PBEsol predicts that monoclinic PbSiO4 (P2/c, No. 13) has a GH of 82.04 GPa, an E_Hill of 214.3 GPa, a Poisson's ratio (Voigt–Reuss–Hill average) of 0.306, an aggregate compressional wave velocity VP of 6.107 km/s, a transverse elastic wave velocity in the polycrystal of 3.230 km/s and a Debye temperature ΘD from the average sound velocity of 490.4 K.

PBEsol predicts that cubic TiCo3B (Pm-3m, No. 221) has a GH of 117.8 GPa, an E_Hill of 303.5 GPa, an elastic tensor component C11 of 493.9 GPa, an elastic tensor component C12 of 110.8 GPa, an elastic tensor component C44 of 84.19 GPa and a Poisson's ratio (Voigt–Reuss–Hill average) of 0.288.

LDA gives tetragonal SrPb2SnO (P4/mmm, No. 123) a GH of 32.35 GPa, an E_Hill of 82.46 GPa, an elastic tensor component C11 of 114.3 GPa, an elastic tensor component C12 of 29.62 GPa, an elastic tensor component C13 of 31.47 GPa and an elastic tensor component C33 of 136.6 GPa.

MACE-MPA-0 (machine-learned potential) predicts that tetragonal Sc8Zr2ZnHg (I4/mmm, No. 139) has a GH of 30.85 GPa, an E_Hill of 77.36 GPa, a largest normal-mode wavenumber at the simulation cell's Brillouin-zone center of 195.8 cm-1, an E_mix (ref. Sc4ZrZn and Sc4ZrHg, both P4/mmm) of 4.839 meV/atom, a Poisson's ratio (Voigt–Reuss–Hill average) of 0.254 and an aggregate compressional wave velocity VP of 4.403 km/s.